DFT results

cubic SrHfO3 in Pm-3m / SevenNet-0 (machine-learned potential) / cell volume per atom: 14 Å³/atom
LaSbTe in P4/nmm, +1.6% biaxial strain in the (110) plane / DFT-PBE (remark: doubtful) / DOS within ~0.2 eV of EF: 0.225 states/eV per atom